Within r²SCAN, W diffusion in bulk hcp Ru (remark: this method missed its lab check) is found to have a Q = E$_f$ + E$_m$ (E$_f$ = 0 if no defect must form) of 5.27 eV.